DFT results

Calculations on a (11-20)-oriented surface of YKO$_{2}$ [P6$_{3}$/mmc] (8.6 Å film) with HSE06 yield an IP of 3.80 eV.
With PBEsol, we obtain for neutral H$_{i}$ in Al$_{2}$ZnPtY [I4mm] (25-atom cell, from the pure elements) an E$_{form}$ of 0.07 eV.
Calculations on neutral v$_{Tl}$ in PbTl$_{2}$NiO$_{6}$ [C2] (30-atom cell) with r²SCAN+rVV10 yield a near-Fermi-level density of states (DOS, window half-width ≈ 0.4 eV) of 0.141 states/eV per atom, a spin polarization around the Fermi energy of -39.20 %, a net spin magnetisation per cell of 3.002 Bohr magnetons and a maximum local spin moment of 0.820 Bohr magnetons.
With PBEsol, we obtain for a (110)-oriented surface of Tl$_{2}$GeF$_{6}$ [Fm-3m] (12.0 Å film) a CBM depth below vacuum of 3.13 eV.
With r²SCAN, we obtain for neutral v$_{Ba}$ in SnNi$_{2}$BaSb [P4/nmm] (30-atom cell) a near-Fermi-level density of states (DOS, window half-width ≈ 0.4 eV) of 0.685 states/eV per atom.
Calculations on neutral Al$_{P}$ (site 2 of 2) in Al$_{5}$P$_{3}$Sb$_{2}$ [Imm2] (50-atom cell) with r²SCAN (remark: doubtful: the moment doesn't fit the electron count, so bands are partly filled on this k-mesh) yield a calculated widest gap in the density of states around E$_{F}$ of 0.346 eV and a calculated E$_{gap}$ (HOMO-LUMO) of 0.000 eV.
Calculations on a (101)-oriented surface of Pd$_{4}$As [P-42$_{1}$c] (7.6 Å film) with TM (remark: doubtful: it includes the strain energy of another functional's geometry) yield a surface energy γ of 1.82 J/m2.
With r²SCAN+D3(BJ), we obtain for a (010)-oriented surface of In$_{4}$La$_{3}$Mg$_{2}$ [C2/m] (5.0 Å film) (remark: doubtful: it includes the strain energy of another functional's geometry) a surface energy γ of 1.07 J/m2.
With LAK, we obtain for Sn$_{2}$ScGe [Cmcm] a near-Fermi-level density of states (DOS, window half-width ≈ 0.4 eV) of 0.344 states/eV per atom.
With HSE06, we obtain for Al$_{4}$AgYGe$_{2}$ [R-3m] a calculated VBM–CBM gap of 0.00 eV.
Calculations on Ca$_{In}$ in InTi$_{2}$N MAX phase (1 in 8) with r²SCAN+SOC yield a near-Fermi-level density of states (DOS, window half-width ≈ 0.4 eV) of 0.547 states/eV per atom.
With HSE06, we obtain for ZnAlGaSe4 [Imma] a directionally averaged hole effective mass (harmonic mean) of 0.548 m_0 and a ΔH$_{mix}$ relative to ZnGa$_{2}$Se$_{4}$ (Fd-3m) and ZnAl$_{2}$Se$_{4}$ (Fd-3m) of 1.17 meV per atom.
With HSE06, we obtain for AlRuVTa [F-43m] a calculated widest gap in the density of states around E$_{F}$ of 0.659 eV, a calculated E$_{gap}$ (HOMO-LUMO) of 0.659 eV and a maximum local spin moment of 2.441 Bohr magnetons.
With LDA, we obtain for ZrNi$_{2}$Ge$_{2}$ [P4/nmm] a near-Fermi-level density of states (DOS, window half-width ≈ 0.4 eV) of 0.542 states/eV per atom.
When SnO2 (P42/mnm) is measured, the bulk modulus is 205 GPa. Calculations on SnO$_{2}$ [Fd-3m] with MACE-MPA-0 (machine-learned potential) yield a bulk modulus B of 71 GPa.
Calculations on NiCa$_{2}$ [Pnma] with PBEsol yield a mean atomic volume of 27.7 Å³/atom.
Calculations on a (001)-oriented surface of Ti$_{4}$HfN$_{4}$ [I4/m] (8.4 Å film) with rev-vdW-DF2 yield a calculated VBM–CBM gap of 0.00 eV.
Calculations on a (010)-oriented surface of PdCs$_{2}$Te$_{2}$ [Immm] (16.4 Å film) with HSEsol+SOC yield a CBM depth below vacuum of 3.15 eV.
With r²SCAN+D3(BJ)-ATM, we obtain for the (110) surface of LiGaO2 [I-42d] (6.3 Å film) an IP of 6.54 eV.
With mBEEF, we obtain for RhCr [Cmmm] a near-Fermi-level density of states (DOS, window half-width ≈ 0.2 eV) of 0.980 states/eV per atom and an average electron speed at the Fermi level of 2.828 10⁵ m/s.
With r²SCAN, we obtain for a (110)-oriented surface of Ni$_{2}$PtFe$_{3}$ [P4/mmm] (7.3 Å film) a magnetic moment of 1.85 μB per atom.
With mTASK, we obtain for CaSrGe [P4/nmm] a calculated widest gap in the density of states around E$_{F}$ of 1.567 eV and a calculated E$_{gap}$ (HOMO-LUMO) of 1.567 eV.
Calculations on neutral In$_{i}$ in In$_{3}$La$_{10}$Sb$_{3}$ [P-62m] (32-atom cell) with PBEsol yield a near-Fermi-level density of states (DOS, window half-width ≈ 0.4 eV) of 1.062 states/eV per atom.
With HSE12s, we obtain for Ta substituting for Sn in CoSn2 [I4/mcm] (1 in 16) a near-Fermi-level density of states (DOS, window half-width ≈ 0.4 eV) of 0.321 states/eV per atom.
Calculations on a neutral Ag-on-Sc antisite in Mg2Sc2Ag3Zn [P-4m2] (32-atom cell, from the pure elements) with r²SCAN yield an E$_{form}$ of 1.27 eV.
Calculations on Pd$_{7}$Y [Fm-3m] with AM05 (remark: doubtful) yield a near-Fermi-level density of states (DOS, window half-width ≈ 0.4 eV) of 1.107 states/eV per atom.
With r²SCAN, we obtain for AlInS$_{3}$ [R3c] a calculated VBM–CBM gap of 2.21 eV.
With r²SCAN, we obtain for CaMgAg3AuIn2 [Cm] a mean atomic volume of 20.2 Å³/atom.
With HSE06, we obtain for a (11-20)-oriented surface of NaCsPH [P3m1] (20.3 Å film) a surface energy γ of 0.31 J/m2.
With PBEsol, we obtain for Ba$_{La}$ (12-fold site) in La$_{4}$O [R-3m] (1 in 28) a near-Fermi-level density of states (DOS, window half-width ≈ 0.4 eV) of 1.073 states/eV per atom.
With PET-MAD-S 1.6 (machine-learned potential), we obtain for neutral Kr$_{i}$ in AlCd$_{2}$AgSe$_{4}$ [I-42m] (32-atom cell, from the pure elements) an E$_{form}$ of 2.87 eV.
With DD-r²SCANH, we obtain for a neutral Li-on-Se antisite (3-fold site) in Cs2Li2ThSe4 [C2/m] (27-atom cell) (remark: doubtful) a calculated widest gap in the density of states around E$_{F}$ of 1.535 eV.